Calculated properties

| compound | system | method | Wiberg bond order from Mo to the ligand's phosphoryl O | Wiberg bond order from Mo to oxo | lowest Wiberg bond order from Mo to water | highest Wiberg bond order from Mo to water |
|---|---|---|---|---|---|---|
| water-solvated [MoO(HPO4)(H2O)4] complex | distorted octahedral, singlet, ligand bound by 1 phosphoryl O, protonated at phosphoryl O; ligand, in any protonation state: phosphate | ωB97M-V/SMD//B3LYP-D4 with no outer waters | 0.49 | 1.99 | 0.17 | 0.39 |